DFT results

| crystal | system | theory | remark | harmonic wavenumber [cm⁻¹] |
|---|---|---|---|---|
| α-cristobalite SiO2(101) with 4.9 single silanols per nm² | gain peak (mostly the O-H stretch of hydrogen-bonded OH bonded to Hf and Si) in the infrared difference spectrum (after less before, reacting groups only, field normal to the surface, 20 cm-1 line width) of the step O-Hf(C5H5)(OH)2* + H2O → O-Hf(OH)3* + CpH (earlier: HfCp(NMe2)3 binds at O-H and loses NMe2 as HNMe2, then H2O replaces the grafted group's NMe2 with OH, releasing HNMe2 (twice)), 1.6 nm² cell | r2SCAN+rVV10 | such values missed their lab check in r2SCAN+rVV10; the product may have lower forms | 3444 |